[PET-OMAD-S (machine-learned potential)] Ta₃HfSi₄ in Pm: shear modulus (Hill average) = 89.61 GPa, Young's modulus (Hill average) = 229.9 GPa, Poisson's ratio (Hill average) = 0.283, longitudinal speed of sound in a polycrystal = 5.135 km/s, transverse speed of sound in a polycrystal = 2.826 km/s, elastic Debye temperature = 376.7 K
[PET-OMat-S (machine-learned potential)] MoW₅AlTa in R3m: shear modulus (Hill average) = 90.67 GPa, Young's modulus (Hill average) = 242.4 GPa, elastic constant C11 = 385.3 GPa, elastic constant C12 = 189.7 GPa, elastic constant C13 = 165.7 GPa, elastic constant C33 = 412.6 GPa
[PET-MAD-S 1.6 (machine-learned potential)] WAl3N2 in Imm2 (remark: doubtful: it relaxed to a cell whose proportions differ from the given one's by over 8%): shear modulus (Hill average) = 88.51 GPa, Young's modulus (Hill average) = 230.1 GPa, Poisson's ratio (Hill average) = 0.300, longitudinal speed of sound in a polycrystal = 6.502 km/s, transverse speed of sound in a polycrystal = 3.478 km/s, elastic Debye temperature = 518.9 K
[PET-OMat-S (machine-learned potential)] GaAlAsSb in R3m: shear modulus (Hill average) = 30.98 GPa, Young's modulus (Hill average) = 77.74 GPa, elastic constant C11 = 97.37 GPa, elastic constant C12 = 32.38 GPa, elastic constant C13 = 26.82 GPa, elastic constant C33 = 108.7 GPa